## amorphous gallium zinc oxide with an atomic Ga:Zn ratio of 5:1, Ga atom (bonded to 5 O; to 4 O without the defect; 2.60 Å from the defect) at interstitial H (charge -1; as a hydroxyl; nearest metals Ga at 2.4 Å, Ga at 2.5 Å, Ga at 2.6 Å, Ga at 2.6 Å and Ga at 2.9 Å)
LAK on r²SCAN geometries results
remark: such values missed their lab check; a learned potential made the glass; metals trap two of the electrons; includes a lasting rearrangement of the glass
quadrupole interaction constant C_Q of the ⁷¹Ga nucleus: 24.6 MHz

## amorphous gallium zinc oxide with an atomic Ga:Zn ratio of 2:1, Ga atom (bonded to 4 O; 3.69 Å from the defect) at interstitial H (charge -1; as H on metal; nearest metals Ga at 1.6 Å, Zn at 1.8 Å, Ga at 2.9 Å, Ga at 3.2 Å and Zn at 3.2 Å)
r2SCAN results
remark: such values missed their lab check; a learned potential made the glass; usually not the lowest form at this charge
quadrupole interaction constant C_Q of the ⁷¹Ga nucleus: 15.3 MHz
η (EFG): 0.21

## a-Ga2O3, Ga atom (bonded to 6 O at 1.92 to 2.15 Å), defect-free, quenched sample 7
r²SCAN with semicore states results
remark: such values missed their lab check; a learned potential made the glass
quadrupole interaction constant C_Q of the ⁷¹Ga nucleus: 19.1 MHz

## amorphous indium gallium oxide with an atomic In:Ga ratio of 1:5, Ga atom (bonded to 5 O at 1.90 to 1.99 Å), defect-free, quenched sample 6
LAK on r²SCAN geometries results
remark: such values missed their lab check; a learned potential made the glass; the sign means little, as η is near 1
quadrupole interaction constant C_Q of the ⁷¹Ga nucleus: -10.4 MHz